Calculated properties

When the reaction GaF₂(OH)(g) → GaF(OH)(g) + F(g) is calculated with r²SCAN-D4//ωB97X-D3(BJ) (remark: not checked against measurements), the dissociation energy at 0 K is 5.12 eV.
We ran RPBE//rev-vdW-DF2 on the reaction Mo(PhEt)2* → Mo(cyclo[C(CHCH3)CHCHCHCHCH])(PhEt)* + H* on Mo(110) precovered with 0.6 PhEt per nm² (1.75 nm² cell, PhEt: ethylbenzene) (remark: any barrier to entering the layer is left out) and found that its TS energy vs. gas-phase reactant is 0.93 eV.
When gaseous SiHFI (name: fluoroiodosilyl radical) is calculated with ωB97X-D3(BJ), the Si-H internuclear distance is 1.489 Å, the Si-F internuclear distance is 1.604 Å, the Si-I internuclear distance is 2.411 Å, the angle between the Si–F and Si–H bonds is 107 °, the angle between the Si–F and Si–I bonds is 109 ° and the angle between the Si–H and Si–I bonds is 109 °.
When gaseous GaH2(NiPr2) (name: (diisopropylamido)dihydridogallium) is calculated with ωB97M-V//ωB97X-D3(BJ), the N 2p character of the orbital vacated on vertical ionization is 70 %, the C 2p character of the orbital vacated on vertical ionization is 14 %, the Ga 4p character of the orbital vacated on vertical ionization is 8 % and the RMS radius of the orbital vacated by vertical ionization is 1.6 Å.